DFT results

W at the (11-22)[1-100] symmetric tilt grain boundary in hcp Ru, 1.06 solute atoms per nm² by r2SCAN (remark: this method missed its lab check) => impurity segregation energy at its preferred segregation site, relative to its preferred site in bulk ruthenium (negative if bound) -0.16 eV